Simulation summary

formula; case; functional; remark; surface energy per unit area [J m-2]; measured
face-centered cubic palladium; (311) facet, thickness t = 3.5 Å; vdW-DF-C09; doubtful: it includes the strain energy of another functional's geometry; 2.2; Pd (fcc, Fm-3m): mean surface energy 2.1 J/m²